{"compound": "gas-phase dissociation SiH2MeCl⁺ → SiH2Me⁺ + Cl", "method": "ωB97M-V//ωB97X-D3(BJ)", "remark": "not checked against measurements", "dissociation energy D_0 [eV]": 1.61}
{"compound": "removal of one neutral fluorine atom from gaseous AuF3⁻ to leave AuF2⁻", "method": "ωB97M-V//ωB97X-D3(BJ)", "remark": "not checked against measurements", "dissociation energy D_0 [eV]": 1.99}
{"compound": "unimolecular decomposition RuH2(CO)4⁻ → H⁻ + RuH(CO)4 in vacuum", "method": "ωB97M-V//ωB97X-D3(BJ)", "remark": "not checked against measurements", "dissociation energy D_0 [eV]": 2.55}
{"compound": "gas-phase dissociation Nb(NEt2)3⁺ (rearranged) → Nb(NEt2)2⁺ (rearranged) + NEt2", "method": "ωB97M-V//ωB97X-D3(BJ)", "remark": "not checked against measurements", "dissociation energy D_0 [eV]": 3.92}
{"compound": "gas-phase cleavage of the parent ion MoCl4(NH2)⁺ into the fragment ion MoCl3(NH2)⁺ and atomic Cl", "method": "ωB97M-V//ωB97X-D3(BJ)", "remark": "not checked against measurements", "dissociation energy D_0 [eV]": 1.28}
{"compound": "gas-phase dissociation Ni(C2Me2)(CO)2⁻ → Ni(C2Me2)(CO)⁻ + CO", "system": "C2Me2: 2-butyne", "method": "ωB97M-V//ωB97X-D3(BJ)", "remark": "not checked against measurements; the double hybrid and the other functionals disagree; more diffuse functions might bind the anion more; the ion is at best metastable", "dissociation energy D_0 [eV]": 1.00}
{"compound": "gas-phase dissociation GeCl3(NEt2)⁺ → GeCl3⁺ + NEt2", "method": "ωB97M-V//ωB97X-D3(BJ)", "remark": "not checked against measurements; the ion is at best metastable", "dissociation energy D_0 [eV]": 3.27}
{"compound": "unimolecular decomposition HfCl2I⁻ → I⁻ + HfCl2 in vacuum", "method": "ωB97M-V//ωB97X-D3(BJ)", "remark": "not checked against measurements", "dissociation energy D_0 [eV]": 1.88}
{"compound": "gas-phase fragmentation reaction [Mn(OH)2]⁺ → [OH]⁺ + Mn(OH)", "method": "ωB97M-V//ωB97X-D3(BJ)", "remark": "not checked against measurements", "dissociation energy D_0 [eV]": 8.11}
{"compound": "bond cleavage in isolated CoH(CO)2⁻ giving CoH(CO)⁻ + CO", "method": "ωB97M-V//ωB97X-D3(BJ)", "remark": "not checked against measurements; the double hybrid and the other functionals disagree; spin-contaminated", "dissociation energy D_0 [eV]": 0.94}
{"compound": "the gas-phase dissociation VO(OiPr)2⁺ → VO(OiPr)⁺ + OiPr", "method": "ωB97M-V//ωB97X-D3(BJ)", "remark": "not checked against measurements", "dissociation energy D_0 [eV]": 3.89}
{"compound": "gas-phase dissociation Zr(OEt)4⁻ → Zr(OEt)3 + OEt⁻", "method": "ωB97M-V//ωB97X-D3(BJ)", "remark": "not checked against measurements; the ion is at best metastable", "dissociation energy D_0 [eV]": 2.78}
{"compound": "gas-phase dissociation AlBr3(PMe3)⁺ → AlBr2(PMe3) + Br⁺", "method": "ωB97M-V//ωB97X-D3(BJ)", "remark": "not checked against measurements", "dissociation energy D_0 [eV]": 7.23}
{"compound": "gas-phase Se⁻ formation from Se(SiH3)⁻ by SiH3 elimination", "method": "ωB97M-V//ωB97X-D3(BJ)", "remark": "not checked against measurements", "dissociation energy D_0 [eV]": 3.80}
{"compound": "the gas-phase dissociation SF3Cl⁻ → SF2Cl⁻ + F", "method": "ωB97M-V//ωB97X-D3(BJ)", "remark": "not checked against measurements", "dissociation energy D_0 [eV]": 2.54}
{"compound": "bond cleavage in isolated Co(CO)3(NO)⁻ giving Co(CO)3⁻ + NO", "method": "ωB97M-V//ωB97X-D3(BJ)", "remark": "not checked against measurements; the double hybrid and the other functionals disagree; spin-contaminated", "dissociation energy D_0 [eV]": 1.42}